{"compound": "α-ZrSi", "method": "PBE", "remark": "doubtful: it includes the strain energy of another functional's geometry", "formation energy [eV/atom]": -0.9, "observed": "formation enthalpy = -37 kcal/mol (FeB type, 298 K)"}
{"compound": "rock salt VN", "space_group": "No. 225", "method": "rSCAN", "formation energy [eV/atom]": -1.2, "observed": "formation enthalpy = -217.3 kJ/mol (B1)"}